1. monoclinic Ti₂ScYO₇ (C2, monoclinic), -1% uniaxial strain parallel to [100]: PBEsol (remark: doubtful) hole mass (harmonic mean over directions) 1.570 m_e
2. CdAlTlTe4 (I-4): PBE hole mass (harmonic mean over directions) 0.185 m_e
3. tetragonal SnHf₂Sr₃O₉ (P4/mmm, tetragonal), applied [110]–[001] shear of +5.4%: PBE hole mass (harmonic mean over directions) 1.345 m_e, energy relative to the unstrained cell 10.45 meV/atom, shear stress 4.411 GPa
4. monoclinic Al₂ScInSe₆ (Cm, monoclinic): r2SCAN hole mass (harmonic mean over directions) 1.115 m_e